MoCl4 adsorbed on Mo(321) precovered with 5.4 Al per nm², 1.11 nm² cell; r²SCAN+rVV10//rev-vdW-DF2 (remark: the same calculation in rev-vdW-DF2 missed its lab check on clean surfaces; it may split as it lands; an adsorbed state may be short-lived); shift in adsorption energy vs. the clean surface (positive if weaker) 1.65 eV
H2O2 adsorbed on the MeCp-precovered Ir(111) surface (1.9 MeCp/nm²), periodic surface cell of 1.61 square nanometres; optB88-vdW//rev-vdW-DF2 (remark: the same calculation in rev-vdW-DF2 missed its lab check on clean surfaces; the clean surface's cell may differ in width); shift in adsorption energy vs. the clean surface (positive if weaker) -0.06 eV
chd adsorbed on Rh(111) precovered with 2.5 Me-amd per nm², 1.57 nm² cell, Me-amd: N,N'-dimethylacetamidinate, chd: 1,3-cyclohexadiene; RPBE//rev-vdW-DF2 (remark: the same calculation in rev-vdW-DF2 missed its lab check on clean surfaces; the clean surface's cell may differ in width); shift in adsorption energy vs. the clean surface (positive if weaker) 1.97 eV
chemisorbed I atom on cyclopentadienyl-modified Ru(0001) (1.9 ligands/nm²), periodic surface cell of 1.59 square nanometres; r²SCAN+rVV10//rev-vdW-DF2 (remark: the same calculation in rev-vdW-DF2 missed its lab check on clean surfaces; the clean surface's cell may differ in width); shift in adsorption energy vs. the clean surface (positive if weaker) 0.16 eV